First-principles data

At the DFT-r2SCAN level, NiSe (P42/mmc) (+3% uniaxial strain along [001]) (remark: without LO-TO splitting) shows a maximum zone-center phonon frequency (no LO-TO splitting) of 307 1/cm. At the PBE+D3(BJ) level, WMoS3Se (P3m1) (under 3 GPa pressure) (remark: without LO-TO splitting) shows a maximum zone-center phonon frequency (no LO-TO splitting) of 451 1/cm.